We ran r2SCAN+rVV10 on the (101̄0) surface plane of thorium oxycarbonate (ThO(CO₃)) (space group #190) and found that its surface energy is 1.2 J/m2.
When the (415̄0) surface plane of K₂Hf₃Pd₉As₃P₄ (space group #174) is calculated with r2SCAN+rVV10 (remark: perhaps lowered by a distortion), the surface energy is 1.2 J/m2.